| Crystal | System | Method | Remark | Relaxed depth of the Ne that stays (below the host's highest atom, negative above it) [Å] | Distance from the Ne that stays to the nearest F atom (after relaxing) [Å] | Number of the slab's bonds left broken (between the atoms that remain, after relaxing) | Number of new bonds in the slab (between the atoms that remain, after relaxing) |
|---|---|---|---|---|---|---|---|
| fluorinated (-111)-oriented surface of monoclinic-phase HfO2 with fluorine at 18.3 atoms per square nanometre | one impact of a neutral 50 eV Ne atom, normal-incidence trajectory, lateral offset 1.14 Å from F (1.0 Å above top) and 1.30 Å from Hf (0.5 Å below top), T = 0 K | r2SCAN molecular dynamics | not checked against measurements; one trajectory, not a mean | 1.5 | 2.31 | 16 | 11 |